DFT results

[harmonic transition-state theory on RPBE//rev-vdW-DF2] the reaction BOC(CF3)(CHC(CF3)(O))* → hfac* + B* on Ru(0001), hfac: hexafluoroacetylacetonate (remark: the barrier may be too low, as DFT didn't follow the whole path): log10 of the forward rate constant in s⁻¹ (200 °C) = -0.3, log10 of the forward rate constant in s⁻¹ (300 °C) = 1.9, log10 of the forward rate constant in s⁻¹ (400 °C) = 3.5, log10 of the backward rate constant in s⁻¹ (300 °C, per site at unit coverages) = 6.6